Simulation summary

r2SCAN gives a neutral Nb vacancy (site 1 of 3) in Nb3Mo5CN7 (Pm) (32-atom cell) an average nearest-neighbor outward relaxation at the defect site of 0.010 Å and a greatest distance moved by any host atom of 0.132 Å. r2SCAN gives neutral antisite phosphorus on the platinum sublattice in hexagonal LaP2Pt2Sr (P6_3/mmc) (36-atom simulation cell) an average nearest-neighbor outward relaxation at the defect site of 0.126 Å and a greatest distance moved by any host atom of 0.133 Å. r2SCAN predicts that the (100) surface of tetragonal Ir2NiO6 (P4_2/mnm) (8.9 Å thick film) (remark: doubtful) has a surface energy σ of 1.93 J m-2. HSE06 gives monoclinic Cd3HgSeTe3 (Cm) a ΔHf of -0.53 eV per atom. r2SCAN predicts that the (11-20) surface of hexagonal OZr3 (P6_322) (11.2 Å thick film) has a work function φ of 3.33 eV. r2SCAN+SOC predicts that niobium substituting for vanadium (site 1 of 3) in trigonal MoV5 (P-3m1) (1 in every 30 substituted) has a density of states within about 0.4 eV of the Fermi energy of 1.340 states/eV per atom. LDA gives hexagonal BiK4Rb2Sb (P-6m2) a bulk elastic modulus of 14 GPa. HSE06 predicts that the (100) surface of CsCu2Cl2I (P21/m) (7.1 Å film) has an ionization energy of 5.32 eV. r2SCAN gives tetragonal CrMoW (P4/nmm) an a of 3.067 Å, a lattice parameter c of 9.179 Å, a ρ of 12.76 g/cm³, an average distance from each atom to its closest neighbor of 2.627 Å and a closest atom–atom distance of 2.591 Å. HSE06 gives tetragonal AgC2Na (P4/mmm) a mean atomic volume of 19.1 Å3/atom. PBEsol predicts that chlorine substituting for selenium (next to 1 Si and 1 Sn) in monoclinic Ge2Se8SiSn (P2) (1 in every 16 substituted) has a substitutional energy of -0.13 eV. LDA gives the (100) surface of tetragonal Br5ClCs2Ir (I4mm) (14.7 Å thick film) a work function φ of 6.01 eV. r2SCAN predicts that bismuth at a substitutional site (site 2 of 4) in orthorhombic Te (tellurium) (P2_12_12_1) (1 in every 32 substituted) has a calculated largest energy gap near the Fermi level of 0.656 eV and a calculated gap between the highest occupied and lowest unoccupied levels of 0.000 eV. Experimentally, undoped Te (trigonal) has a band gap of 0.33 eV (300 K, direct). r2SCAN predicts that tetragonal In6LaNi4 (I-42m) has a ΔHf of -0.35 eV per atom. PBEsol+DMFT gives cubic AuCo4Zr (F-43m) a largest paramagnetic-state d-shell local moment at long times of 0.705 Bohr magnetons and a highest instantaneous on-site magnetic moment of the d electrons of 1.565 Bohr magnetons. HSE06 predicts that tetragonal Al3NiPtRh (P4mm) has a density of states within about 0.4 eV of the Fermi energy of 0.262 states/eV per atom. r2SCAN+D3(BJ) gives Sn substituting for Ti in 1T-TiS2 (P-3m1) (1 in 9) an a of 3.443 Å, a lattice parameter c of 5.727 Å, a mean distance between the dopant and its 6 nearest neighbours of 2.530 Å and a relative variation of the volume per atom of 2.837 %. PBEsol predicts that the (100) surface of tetragonal Hg3Te4Zn (I-42m) (12.8 Å thick film) has an ionization energy of 5.14 eV. PBEsol predicts that Zn substituting for Al (5-fold site) in La2Pd4InAl3 (C222) (1 in 9) has a density of states within about 0.4 eV of the Fermi energy of 0.664 states/eV per atom. PBEsol+DMFT predicts that hexagonal Ge2PtTi6 (P-62m) has a largest paramagnetic-state d-shell local moment at long times of 0.229 Bohr magnetons and a highest instantaneous on-site magnetic moment of the d electrons of 1.664 Bohr magnetons. HSE06 gives the (110) surface of tetragonal GaY3Zn2 (P4/mmm) (5.0 Å thick film) a density of states within about 0.2 eV of the Fermi energy of 0.919 states/eV per atom. sX-LDA gives the (11-20) surface of rhombohedral AlHRbSb (R3m) (17.5 Å thick film) an electron affinity (EA) of 2.46 eV. r2SCAN+rVV10 gives the (11-20) surface of rhombohedral H6NiSr (R-3m) (4.7 Å thick film) an ionization energy of 5.98 eV. rev-vdW-DF2 gives iron substituting for germanium in scheelite zirconium germanate (1 in every 8 substituted) (remark: doubtful: it includes the strain energy of another functional's geometry) a substitutional energy of 2.31 eV.